- Pbca PdSe2(001) on Fddd SrN6(001): r²SCAN+rVV10 with HSE06 band edges E_c(film) - E_c(substrate) -1.55 eV
- I-42d AgInS2(101) on Fm-3m PbSe(100): r²SCAN+rVV10 with HSE06 band edges (remark: this method missed its lab check) E_c(film) - E_c(substrate) 0.82 eV
- SiGe(110)/AlP(110) junction: r²SCAN+rVV10 with dielectric-dependent hybrid r²SCAN band edges (remark: not checked against measurements) E_c(film) - E_c(substrate) 0.16 eV
- P63/mmc BN(0001) on P4/nmm BiOBr(001): r²SCAN+rVV10 with HSE06 band edges E_c(film) - E_c(substrate) 4.24 eV
- CaGe2O5(010)/BiOBr(001) junction: r²SCAN+rVV10 with HSE06 band edges (remark: this method missed its lab check) E_c(film) - E_c(substrate) 0.42 eV
- Pmmm KAuO2(011) on Pnma BiF3(010): r²SCAN+rVV10 with HSE06 band edges (remark: this method missed its lab check) E_c(film) - E_c(substrate) -0.60 eV
- monoclinic BiVO4(010)/ZnPdF6(01-12) junction: r²SCAN+rVV10 with HSE06 band edges (remark: this method missed its lab check) E_c(film) - E_c(substrate) 0.82 eV
- Fm-3m PbS(100) on F-43m GaN(110): r²SCAN+rVV10 with HSE06 band edges (remark: this method missed its lab check) E_c(film) - E_c(substrate) -1.10 eV
- Pnma BeAl2O4(100) on I4/mmm Bi2O2Te(112): r²SCAN+rVV10 with HSE06 band edges E_c(film) - E_c(substrate) 5.24 eV
- triclinic HfZrO4(001) [baddeleyite (001)]/Bi4Ge3O12(100) junction: r²SCAN+rVV10 with HSE06 band edges (remark: this method missed its lab check) E_c(film) - E_c(substrate) 0.29 eV
- Bi2O3(010)/SnO2(101) junction: r²SCAN+rVV10 with HSE06 band edges (remark: this method missed its lab check) E_c(film) - E_c(substrate) 1.79 eV
- I4/mmm Ba4Sb2O(001) on I4/mmm CaO2(001): r²SCAN+rVV10 with HSE06 band edges (remark: this method missed its lab check) E_c(film) - E_c(substrate) -0.65 eV
- LaYO3(100)/AlGaAs2(001) [zincblende (100)] junction: r²SCAN+rVV10 with HSE06 band edges (remark: this method missed its lab check) E_c(film) - E_c(substrate) 1.21 eV
- tetragonal BaTiO3(100)/Pb2ZrTiO6(110) [perovskite (100)] junction: r²SCAN+rVV10 with HSE06 band edges (remark: this method missed its lab check) E_c(film) - E_c(substrate) -0.40 eV
- PrOCl(001)/Bi2O2Se(103) junction: r²SCAN+rVV10 with HSE06 band edges (remark: 4f levels left out) E_c(film) - E_c(substrate) 3.00 eV
- orthorhombic BiVO4(010)/TaON(100) junction: r²SCAN+rVV10 with HSE06 band edges (remark: this method missed its lab check) E_c(film) - E_c(substrate) -0.52 eV
- Pb2ZrTiO6(110) [perovskite (100)]/MgGeAs2(001) junction: r²SCAN+rVV10 with HSE06 band edges (remark: this method missed its lab check) E_c(film) - E_c(substrate) -0.30 eV
- BaS(100)/BiOF(001) junction: r²SCAN+rVV10 with HSE06 band edges (remark: this method missed its lab check) E_c(film) - E_c(substrate) 1.05 eV
- MgSiAs2(001)/AlInP2(001) [zincblende (100)] junction, coincidence cell 3: r²SCAN+rVV10 with HSE06 band edges (remark: not checked against measurements) E_c(film) - E_c(substrate) -0.06 eV
- Bi2GeO5(100)/Cu2CdSnS4(001) junction: r²SCAN+rVV10 with HSE06 band edges (remark: this method missed its lab check) E_c(film) - E_c(substrate) -0.49 eV
- Pnma SrCaGe(101) on Pbcn BiVO4(001): r²SCAN+rVV10 with HSE06 band edges (remark: this method missed its lab check) E_c(film) - E_c(substrate) 0.41 eV
- R-3m Bi2Te2S(0001) on Pca21 HfO2(100): r²SCAN+rVV10 with HSE06 band edges (remark: this method missed its lab check) E_c(film) - E_c(substrate) -2.83 eV
- AgInSe2(110)/PbCl2(101) junction: r²SCAN+rVV10 with HSE06 band edges (remark: this method missed its lab check) E_c(film) - E_c(substrate) -0.92 eV
- PbClF(001)/Ge2As2Te5(0001) junction: r²SCAN+rVV10 with HSE06 band edges (remark: this method missed its lab check) E_c(film) - E_c(substrate) 0.50 eV
- BaS(100)/PbTe(100) junction: r²SCAN+rVV10 with HSE06 band edges (remark: this method missed its lab check) E_c(film) - E_c(substrate) 0.96 eV
- c-BN(100)/TlBiS2(01-12) junction: r²SCAN+rVV10 with HSE06 band edges (remark: this method missed its lab check) E_c(film) - E_c(substrate) 1.94 eV
- Bi2Se3O10(100)/SrCaGe(001) junction: r²SCAN+rVV10 with HSE06 band edges (remark: this method missed its lab check) E_c(film) - E_c(substrate) 0.13 eV
- P-4m2 Ga2AsP(001) [zincblende (100)] on P4/nmm BiOCl(001): r²SCAN+rVV10 with HSE06 band edges (remark: this method missed its lab check) E_c(film) - E_c(substrate) 1.82 eV
- Cu2HgSiS4(010)/GeSb2Te4(0001) junction: r²SCAN+rVV10 with HSE06 band edges (remark: this method missed its lab check) E_c(film) - E_c(substrate) 0.23 eV
- Bi2O2Se(103)/NaInSe2(10-14) junction: r²SCAN+rVV10 with HSE06 band edges E_c(film) - E_c(substrate) -0.80 eV
- I4mm Pb2ZrTiO6(110) [perovskite (100)] on P63/mmc CuScO2(11-20): r²SCAN+rVV10 with HSE06 band edges (remark: this method missed its lab check) E_c(film) - E_c(substrate) -1.59 eV
- C2/c CaAl4O7(11-1) on I4/mmm Bi2O2Se(103): r²SCAN+rVV10 with HSE06 band edges E_c(film) - E_c(substrate) 2.73 eV